First-principles data

| Formula | Symmetry | Case | Method | Cleaving energy [J/m²] |
|---|---|---|---|---|
| TaAsBr | R3m | isolated sheet, 1L | PBE+D3(BJ) | 0.63 |
| BiSbS$_3$ | C2/m | isolated sheet, 1L | PBE+D3(BJ) | 0.34 |